scalar-relativistic r2SCAN run on an isolated pair of neutral Ca and Ru atoms, lowest electronic state found, classical scattering by the repulsive part of the potential, by centre-of-mass energy (remark: not checked against measurements) finished: σm at 100 eV = 3.73 Å², σm at 300 eV = 2.38 Å², σm at 1000 eV = 1.32 Å², σm at 3000 eV = 0.655 Å²
scalar-relativistic r2SCAN run on an isolated pair of neutral Ge and Pb atoms, lowest electronic state found, classical scattering by the repulsive part of the potential, by centre-of-mass energy (remark: not checked against measurements) finished: σm at 100 eV = 4.87 Å², σm at 300 eV = 3.20 Å², σm at 1000 eV = 1.84 Å², σm at 3000 eV = 1.01 Å²
scalar-relativistic ωB97M-V run on Si–Ir pair (neutral atoms, isolated), lowest-energy state found, classical scattering from the repulsive branch, as a function of c.m. collision energy (remark: not checked against measurements) finished: σm at 100 eV = 3.86 Å², σm at 300 eV = 2.45 Å², σm at 1000 eV = 1.29 Å², σm at 3000 eV = 0.656 Å²
scalar-relativistic r2SCAN run on Ca–Lu pair (neutral atoms, isolated), lowest-energy state found, classical scattering from the repulsive branch, as a function of c.m. collision energy (remark: not checked against measurements) finished: σm at 100 eV = 4.23 Å², σm at 300 eV = 2.59 Å², σm at 1000 eV = 1.41 Å², σm at 3000 eV = 0.739 Å²
scalar-relativistic MP2 run on Ga–Sb pair (neutral atoms, isolated), lowest-energy state found, classical scattering from the repulsive branch, as a function of c.m. collision energy (remark: not checked against measurements) finished: σm at 100 eV = 4.45 Å², σm at 300 eV = 2.88 Å²
scalar-relativistic Hartree-Fock run on H–Na pair (neutral atoms, isolated), lowest-energy state found, classical scattering from the repulsive branch, as a function of c.m. collision energy (remark: not checked against measurements) finished: σm at 100 eV = 0.471 Å², σm at 300 eV = 0.185 Å², σm at 1000 eV = 0.0526 Å²
scalar-relativistic CCSD(T) run on an isolated pair of neutral Zr and Rh atoms, lowest electronic state found, classical scattering by the repulsive part of the potential, by centre-of-mass energy (remark: not checked against measurements) finished: σm at 100 eV = 4.42 Å², σm at 300 eV = 2.99 Å², σm at 1000 eV = 1.76 Å², σm at 3000 eV = 0.929 Å²
scalar-relativistic ωB97M-V run on H–O pair (neutral atoms, isolated), lowest-energy state found, classical scattering from the repulsive branch, as a function of c.m. collision energy (remark: not checked against measurements) finished: σm at 100 eV = 0.373 Å², σm at 300 eV = 0.151 Å², σm at 1000 eV = 0.0381 Å²